Within r²SCAN, Ba2GaNbO6 [I4/mmm] (on the lattice of Sr2GaNbO6) is found to have a minimum optical phonon frequency ω_min at the Γ point (imaginary modes negative) of 145.7 cm⁻¹.

Within r²SCAN, rhombohedral Li2CdSnBr6 [R3, rhombohedral] (biaxially strained by -0.75% in the (10-10) plane) is found to have a minimum optical phonon frequency ω_min at the Γ point (imaginary modes negative) of 51.01 cm⁻¹.

Within r2SCAN+D3(BJ), monoclinic ZrGe3S2Se6 [Pm, monoclinic] is found to have a minimum optical phonon frequency ω_min at the Γ point (imaginary modes negative) of 19.64 cm⁻¹.

Within MACE-MPA-0 (machine-learned potential), Y2AgAuTe [P-6m2] (at 3 GPa) is found to have a minimum optical phonon frequency ω_min at the Γ point (imaginary modes negative) of 47.74 cm⁻¹.